1. IrNiGe2 in Pmn21: PET-OMat-S (machine-learned potential) (remark: without LO-TO splitting) highest zone-center phonon 273 cm-1
2. (100) NiCu2 surface in Immm, 6.2 Å film: PET-OMat-S (machine-learned potential) surface energy 1.95 J/m2
3. (100) PdAu3 surface in I4/mmm, 6.1 Å film: LDA (VWN) density of states within about 0.2 eV of the Fermi level 0.382 states/eV per atom
4. Mg2SSe in R-3m: WC calculated smallest direct gap 2.714 eV